Calculated properties

1. CdMg₂SSe₂ in No. 44: DFT-r2SCAN electron band mass 0.21 mₑ
2. NiCu6 in C2/m, +0.75% uniaxial strain along [010]: DFT-PBEsol mean density of states in a window of roughly ±0.2 eV centred on EF 0.433 states/eV per atom, energy relative to the unstrained structure 0.305 meV atom⁻¹, uniaxial stress (tension positive) 1.108 GPa
3. WFe₃Ni₄ in No. 139, pressurized to 8 GPa: PBEsol+DMFT calculated band gap 0.00 eV
4. Fe₅Pb in No. 123, treated as non-magnetic: DFT-HSE06 mean density of states in a window of roughly ±0.4 eV centred on EF 1.040 states/eV per atom
5. Lu2BiO2 in I4/mmm, at 4 GPa: DFT-PBEsol average volume per atom 17.8 Å³ per atom
6. ZrNbSnS₆ in No. 8: rev-vdW-DF2 formation energy per atom -1.08 eV per atom
7. Fe₃Ir in No. 194, (0001) biaxial strain, ε∥ = +3%, ε⊥ = 0: vdW-DF3-opt2 mean density of states in a window of roughly ±0.2 eV centred on EF 1.349 states/eV per atom
8. MnAl6 in Cmcm, -2.25% uniaxial strain along [001]: TM mean density of states in a window of roughly ±0.4 eV centred on EF 0.350 states/eV per atom, energy relative to the unstrained structure 4.232 meV atom⁻¹, uniaxial stress (tension positive) -4.028 GPa